Calculated properties

Within GGA-PBEsol, the band of the rock of AsH2 bonded to Si (mixed with the bend of SiH bonded to three Si; one mode per cell) at the reacting site after the step AsH3(g) → AsH2* + H* (at two bonded surface atoms (bare Si and bare Si)) on (110)-oriented silicon with hydrogen surface termination outside the reaction site (1.3 nm² cell) (remark: the product may have lower forms) is found to have a harmonic wavenumber of 597 cm-1. The B_Si-C_Si associate in low quartz (silicon dioxide) (charge 0, C1 symmetry, local vibrational mode: the 3rd highest of 6) was studied in RPBE at r2SCAN's lattice (remark: its lab check passed, but had no case like this), where its harmonic wavenumber equals 1304 cm-1.